TiZrGe$_2$Si$_2$ (space group F222, #22) was studied in PET-OMat-S (machine-learned potential), where its formation energy from the elements equals -0.47 eV/atom.
petříčekite (copper diselenide) was studied in DFT-PBEsol, where its mean density of states in a window of roughly ±0.4 eV centred on E$_F$ equals 0.453 states/eV per atom.
Within SevenNet-l3i5 (machine-learned potential), Hf$_4$GeSiN$_8$ (space group C2/m, #12) is found to have a bulk elastic modulus of 200 GPa.
A two-dimensional structure of WNbO$_4$ (space group Cm, #8) (2-layer-thick film) was studied in DFT (LDA), where its electron work function equals 7.51 eV.
The (11-20) surface plane of Al$_3$In$_2$As$_5$ (space group R3m, #160) (slab thickness = 6.2 Å) was studied in DFT-PBEsol, where its avg. NN distance r$_{NN}$ equals 2.500 Å, its slab thickness d between the centres of the outermost atoms equals 4.892 Å and its smallest interatomic separation equals 2.428 Å.
Within DFT-r2SCAN, SnZrGe$_2$O$_8$ (space group P-1, #2) is found to have a bulk elastic modulus of 249 GPa.
The (0001) surface of alpha-Ti (space group P63/mmc) (20.4 Å film) was studied in DFT-PBE, where its mean density of states in a window of roughly ±0.2 eV centred on E$_F$ equals 1.257 states/eV per atom.
Within DFT-PBEsol, MoPAs (space group Cmc2$_1$, #36) is found to have a mean density of states in a window of roughly ±0.2 eV centred on E$_F$ of 0.180 states/eV per atom.